Computed values

## SnCaF6(102) surface (No. 84)
band alignment (HSE06, as a correction to r2SCAN+rVV10) results
minimum band offset relative to CdTe (HSE06): -0.08 eV
hole barrier height Φh from CdTe (HSE06, most stable facet): 5.73 eV
electron injection barrier from CdTe at the most stable face (HSE06): -0.08 eV

## Mg9Zn2O11HF(001) surface (No. 11)
band alignment (HSE06, as a correction to r2SCAN+rVV10) results
minimum band offset relative to CdTe (HSE06): -0.28 eV
hole barrier height Φh from CdTe (HSE06, most stable facet): -0.28 eV
electron injection barrier from CdTe at the most stable face (HSE06): 3.94 eV